With r2SCAN meta-GGA, we obtain for an O atom (bonded to 1 In and 2 Ga at 1.87 to 2.15 Å) in amorphous phase of In-Ga-Zn-O with 2:1:1 cation stoichiometry (sample 7, generated by quenching, no defect introduced) (remark: such values missed their lab check; a learned potential made the glass) a quadrupole coupling C_Q of ¹⁷O of 6.13 MHz and a field-gradient asymmetry η of 0.77.
With r2SCAN meta-GGA, we obtain for an O atom (bonded to 2 In and 1 Ga; 3.28 Å from the defect) at an O vacancy (charge +2; the missing O was bonded to 2 In and 2 Zn; nearest metals Zn at 2.4 Å, In at 2.4 Å, In at 2.4 Å, Zn at 2.9 Å and Zn at 3.4 Å) in amorphous phase of In-Ga-Zn-O with 1:1:4 cation stoichiometry (remark: such values missed their lab check; a learned potential made the glass) a quadrupole coupling C_Q of ¹⁷O of 4.61 MHz and a field-gradient asymmetry η of 0.49.